Calculated properties

bare Cu(111) vs. the (0001) face of β-Si₃N₄ with 6.0 OH and 6.0 NH per nm², initial uptake of tetraisopropoxohafnium with no inhibitor, precursor at 10 Pa by transition-state theory on r²SCAN+rVV10 (no better than guessing on published processes) (remark: this method missed its lab check on sticking probabilities; first steps on ideal surfaces, not a film's selectivity; the slab has a lower form; this approach missed its lab check on selectivity; uptake on Cu(111) may be too high) → log10 of the uptake rate on Cu(111) over that on hydroxylated Si3N4 (350 °C) 0.0